{"compound": "substrate-free ZrO2 film 6 cation layers thick, cut parallel to the (001) plane of the monoclinic P21/c crystal", "system": "2 × 1 lateral cell, no adsorbates, 2 N-for-O substitutions and 1 O vacancy per 54 Å² of cell area, dopants in the outermost cation plane", "method": "r2SCAN+rVV10", "remark": "not checked against measurements", "⟨N_cat⟩ of N": 4, "⟨d_bond⟩ of N [Å]": 2.155, "avg. N partial charge (Bader) [e]": -1.70, "nearest-neighbor N–N distance [Å]": 5.24, "minimum distance r_min from N to the O vacancy site [Å]": 2.13, "mean Δ(bond vector) far from dopants [Å]": 0.05}